| Formula | Symmetry | System | Theory | Remark | Result | experimental value |
|---|---|---|---|---|---|---|
| Cs2AuCl | Cmcm | - | DFT (r2SCAN) | - | crystallographic density Dx 4.908 g/cm3; mean nearest-neighbour distance 3.332 Å; a 5.007 Å; unit-cell edge length b 27.16 Å; cell length c 4.958 Å; Au-site bond length averaged over the 2 nearest neighbours 3.021 Å | - |
| CsYSTe | R3m | - | DFT (r2SCAN) | - | me* 0.49 m₀ | - |
| Ta2WRu | Fm-3m | - | DFT (PBEsol) | - | V/N 15.9 Å³/atom | - |
| AlGaTe3 | P21/m | - | rVV10 | - | ΔEf -0.25 eV atom⁻¹ | - |
| Cu2TeI6 | R-3 | - | PET-MAD-S 1.6+D3(BJ) (machine-learned potential) | - | bulk modulus 17 GPa | - |
| Y2MnNi3Ge4 | C222 | - | DFT (PBEsol) | - | ΔEf -0.68 eV atom⁻¹ | - |
| CaPtBr6 | R-3 | - | DFT (PBEsol) | - | elastic constant C13 22.17 GPa; elastic constant C33 48.53 GPa; elastic constant C44 15.23 GPa; νH 0.309; speed of sound (longitudinal, polycrystalline) 2.849 km/s; S-wave velocity of the polycrystalline material 1.497 km/s | - |
| CaRuCdH6 | Cm | on the lattice of BaRuCdH6 | DFT (r2SCAN) | - | mean nearest-neighbour distance 1.840 Å; Ca-site bond length averaged over the 10 nearest neighbours 2.576 Å | - |
| La2AlSi | Pmc21 | - | r²SCAN+SOC | - | ΔEf -0.65 eV atom⁻¹ | - |
| VSeBr | P21/m | at 6 GPa | rVV10 | doubtful: it relaxed to a cell whose proportions differ from the given one's by over 8% | V/N 19.6 Å³/atom | - |
| CsInI2 | R-3m | - | DFT-LDA | - | hole effective mass (harmonic mean over directions) 1.059 m₀; modulus of rigidity (Hill average) 6.38 GPa; E_Hill 17.06 GPa; elastic constant C11 25.67 GPa; elastic constant C12 9.94 GPa | - |
| RbBeP | P63/mmc | on the lattice of KBeP | DFT (r2SCAN) | - | computed Eg^dir 1.549 eV | - |
| Ni2CuAl | P4/mmm | - | PET-OMAD-S (machine-learned potential) | - | modulus of rigidity (Hill average) 80.56 GPa; E_Hill 209.1 GPa; elastic constant C11 254.3 GPa; elastic constant C12 114.5 GPa; elastic constant C13 149.8 GPa; elastic constant C33 212.9 GPa | - |
| RhSn | P63/mmc | - | PET-OMAD-S (machine-learned potential) | - | elastic constant C44 95.54 GPa; νH 0.391 | - |
| BaPbS2 | Pm | on the lattice of BaSnS2 | PET-OMAD-S (machine-learned potential) | without LO-TO splitting | ω_max(Γ) 251 cm-1 | - |
| RbTlPb2Cl6 | R3 | - | hybrid DFT (HSE06) | - | lowest ω_opt(Γ) (< 0 if imaginary) 36.57 cm-1 | - |
| GaAl2P3 | P3m1 | -3.6% biaxial strain in the (0001) plane | DFT (PBEsol) | - | V/N 19.3 Å³/atom | - |
| Ta3AuZn2 | P4/mmm | on the lattice of Ta3CuZn2 | PET-OMat-S (machine-learned potential) | without LO-TO splitting | ω_max(Γ) 246 cm-1 | - |
| CaMg5As4 | P-3m1 | -4.5% biaxial strain in the (10-10) plane, other dimensions held | hybrid DFT (HSE06) | without LO-TO splitting | ω_max(Γ) 318 cm-1 | - |
| RhGa3 | Pm-3m | - | SCAN | - | DOS within ~0.2 eV of EF 0.550 states/eV per atom | - |
| ZrCoNiSi2 | I-4m2 | - | DFT (PBEsol) | - | elastic constant C13 156.5 GPa; elastic constant C33 311.4 GPa; elastic constant C44 112.1 GPa; largest on-site spin moment 0.366 Bohr magnetons; νH 0.283; speed of sound (longitudinal, polycrystalline) 6.738 km/s | - |
| NiGe | P213 | - | HSEsol | without LO-TO splitting | ω_max(Γ) 261 cm-1 | - |
| InGaSe2I2 | Cm | - | DFT-LDA | without LO-TO splitting | ω_max(Γ) 260 cm-1 | - |
| Ag7Sn | Fm-3m | - | hybrid DFT (HSE06) | - | DOS within ~0.2 eV of EF 0.254 states/eV per atom | - |
| Mg4Cl3FAt4 | I-42m | - | rVV10 | without LO-TO splitting | ω_max(Γ) 313 cm-1 | - |
| TaMoPd10 | C2/m | - | DFT (PBEsol) | - | ΔEf -0.26 eV atom⁻¹ | - |
| Zn4AsPN6 | Cm | +1% biaxial strain in the (010) plane | HSE06+BSE | - | refractive index at λ = 589 nm from the Bethe–Salpeter equation 2.405 | - |
| Y4S3O4 | Amm2 | - | SevenNet-0+D3(BJ) (machine-learned potential) | - | lowest ω_opt(Γ) (< 0 if imaginary) 77.55 cm-1 | - |
| NiAs-type BaO | - | - | DFT (r2SCAN) | - | bulk modulus 75 GPa | BaO (rock salt, Fm-3m): bulk modulus 73.97 GPa (296 K, adiabatic, Hill average of single-crystal constants, ultrasonic pulse) |
| Na2LiSbS4 | P-42m | - | DFT (PBEsol) | - | me* 0.84 m₀ | - |
| WH | P63/mmc | -1.5% biaxial strain in the (0001) plane | DFT (r2SCAN) | - | a 2.884 Å; cell length c 4.785 Å; crystallographic density Dx 17.81 g/cm3; mean nearest-neighbour distance 2.050 Å; minimum first-shell coordination distance d_min of W 2.050 Å; longest W bond length in the first coordination shell 2.050 Å | - |
| Hg3ZnS3Se | Pm | - | MACE-MPA-0 (machine-learned potential) | - | ΔEf -0.29 eV atom⁻¹ | - |